Calculated properties

Compound & Symmetry & Case & Functional & Remark & Result & experimental value \\
\hline
CsPbClBr2 & P4/mmm & -1.5% uniaxial strain along [100] & DFT (LDA) & - & atomic volume 37.2 Å^3/atom & - \\
orthorhombic Ho2NdMn13B2 & C222 & - & DFT-PBE & - & a-axis lattice constant 5.115 Å; cell parameter along the b axis 8.981 Å; unit-cell parameter c 10.87 Å & - \\
zircon-type BiVO4 & - & +2.4% uniaxial strain along [110] & B3LYP & - & calculated lowest direct bandgap 4.175 eV & - \\
orthorhombic CoPtNi & Imm2 & +0.75% uniaxial strain along [100] & DFT-PBEsol & - & net spin moment 0.94 Bohr magnetons per atom & - \\
tetragonal Bi2O2Te & I4/mmm & - & DFT-PBEsol & - & atomic volume 19.9 Å^3/atom & - \\
WMo3S4Se4 & Pm & +2% biaxial strain in the (001) plane & rev-vdW-DF2 & - & a-axis lattice constant 5.710 Å; cell parameter along the b axis 3.299 Å; unit-cell parameter c 12.62 Å; density ρ 6.398 g/cm³; avg. NN distance rNN 2.468 Å; min. S–1NN distance 2.425 Å & - \\
hexagonal V3ReS4Se4 & P-6m2 & - & PET-OMat-S (machine-learned potential) & doubtful: it includes the strain energy of another functional's geometry & enthalpy of formation -0.62 eV/atom & - \\
monoclinic HfZr2TiSi4 & Pm & +2% biaxial strain in the (001) plane & WC & - & density of states within about 0.2 eV of the Fermi energy 0.284 states/eV per atom & - \\
monoclinic TaNbN2 & Pm & - & DFT (r2SCAN) & - & enthalpy of formation -1.38 eV/atom & - \\
NiAuRuAl & Pmmm & at 9 GPa & PW91 & - & density of states within about 0.2 eV of the Fermi energy 0.831 states/eV per atom; Fermi-surface average of vF 2.561 10⁵ m/s & - \\
hexagonal NdIr3B2 & P6/mmm & -1.2% uniaxial strain along [11-20] & DFT-PBEsol & doubtful: the cell may not be fully relaxed & atomic volume 13.2 Å^3/atom & - \\
hexagonal PbSe & P6_3/mmc & - & LAK & doubtful: it includes the strain energy of another functional's geometry & enthalpy of formation -0.61 eV/atom & PbSe (Fm-3m): formation enthalpy -102.9 kJ/mol (298 K) \\